GaLa4 (P-421c, #114) was studied in r2SCAN, where its volume equals 33.6 Å3/atom.
Within r2SCAN, CuPt4Sr2Sb3 (P-4m2, #115) is found to have a mean Sr Bader volume of 18.6 Å^3, a mean Pt Bader volume of 25.4 Å^3, a mean Cu Bader volume of 15.1 Å^3 and a mean Sb Bader volume of 22.2 Å^3.